Computed values

compound, space group, system, method, result
rhombohedral Ti2V3Mo, "R-3m, No. 166", -, optB88-vdW, computed band gap 0.00 eV
TaNbZn4Tl2, P4/mmm, -1% biaxial strain in the (110) plane, r²SCAN, strain normal to the (110) plane 0.745 %